Computed values

AuAsTe (space group C2/m), (100) surface, t_film = 17.2 Å | GGA-PBEsol | calculated bandgap energy 0.0 eV
Ru5Rh, (100)-cut slab, t_film ≈ 12 Å, surface ∥ parent {10-11}_hex, Ag replacing the outermost Ru | HISS | density of states within about 0.2 eV of the Fermi energy 0.758 states/eV per atom
Ta3Au (space group P4/mmm) | HSE03 | calculated bandgap energy 0.0 eV [measured: Ta3Au (A15, Pm-3n): band gap = 0 eV (a metal, no gap)]
VPd (space group Pnma) | GGA-PBEsol | density of states within about 0.4 eV of the Fermi energy 1.263 states/eV per atom | Voigt–Reuss–Hill shear modulus 77.17 GPa | E_VRH 207.0 GPa | ν_VRH 0.341 | longitudinal sound velocity v_l (polycrystalline) 5.783 km s⁻¹ | shear sound speed (polycrystalline) 2.841 km s⁻¹
tantalum disilicide (space group P3212), chromium on the silicon site, 1 in every 18 substituted | SevenNet-0 (machine-learned potential) | ΔE_sub 0.6 eV
Ta3MoZn8 (space group P3m1), neutral vacant zinc site (site 3 of 4), 36-atom simulation cell | BEEF-vdW | density of states within about 0.4 eV of the Fermi energy 0.495 states/eV per atom
NiNbO4 (space group I41md), neutral Nb vacancy, 36-atom cell | SOGGA11 | net spin magnetization integrated over the cell 6.984 Bohr magnetons | maximum site-projected spin moment 0.834 Bohr magnetons
moly disilicide (space group Pnma), (001) surface, t_film = 16.7 Å | HISS (remark: doubtful: it includes the strain energy of another functional's geometry) | surface energy 3.0 J m⁻²
HgTeSe2 (space group C2/m), nanosheet, 1-layer slab | GW (G₀W₀@r2SCAN) | calculated bandgap energy 3.0 eV
In4AgAu3As8 (space group P-1) | GGA-PBEsol | volumetric mass density 8.441 g/cm3 | nearest-neighbor distance averaged over all atoms 2.581 Å | lattice parameter a 6.337 Å | length of lattice vector b 7.990 Å | cell length c 8.361 Å | average distance from Au to its 6 nearest neighbors 2.714 Å
Au3Ag2In (space group Pmmn), neutral Ag vacancy, 24-atom cell | GGA-PBEsol | density of states within about 0.4 eV of the Fermi energy 0.279 states/eV per atom
Pt2Bi3Te (space group P-3), Pd substituting for Pt (next to 6 Bi), 1 in 12 | rev-vdW-DF2 (remark: doubtful) | density of states within about 0.4 eV of the Fermi energy 0.455 states/eV per atom
KTlCl4 (space group I41/a), (001) surface, t_film = 7.5 Å | mBEEF | E_vac − E_VBM 8.3 eV
Mn6FeCo5 (space group Immm), (001) surface, t_film = 11.9 Å | HISS | density of states within about 0.2 eV of the Fermi energy 0.246 states/eV per atom | spin polarisation near the Fermi level -15.61 % | maximum site-projected spin moment 4.011 Bohr magnetons
LiPdH (space group P4/mmm), (110) surface, t_film = 3.9 Å | r2SCAN meta-GGA (remark: doubtful: the gap is so narrow that the bands may be crossed or inverted) | calculated direct gap E_g,dir 0.033 eV
CaC6 (space group P63/mmc), neutral vacant carbon site, calcium-rich, 42 atoms/cell | PET-OMAD-S (machine-learned potential) | formation enthalpy 3.7 eV